formula & case & method & remark & A_iso(¹¹⁵In) [MHz] & ¹¹⁵In dipolar hyperfine coupling T (A∥ = A_iso + 2T) [MHz] \\
\hline
c-indium sesquioxide & substitutional Mg impurity at the In site next to a substitutional Ge impurity at the In site, charge +1, spin 1/2, on the In site with 6 O at a mean 2.18 Å and the In site with 6 O at a mean 2.19 Å, about C1 symmetry, nucleus: In with 6 O at 2.14 to 2.27 Å, 4.59 Å from the atom with the most spin & HSE & a lower, rearranged state exists; the isotropic part lacks core polarization & -63.6 & 3.66 \\